We ran r²SCAN on ZrCo2Al5 (I4/mmm) and found that its closest Co–Al contact distance is 2.38 Å and its closest Zr–Al contact distance is 2.80 Å.

We ran r²SCAN on Ag2Hf(BO3)2 (C2/m) and found that its closest B–O contact distance is 1.36 Å, its closest Hf–O contact distance is 2.05 Å and its closest Ag–O contact distance is 2.55 Å.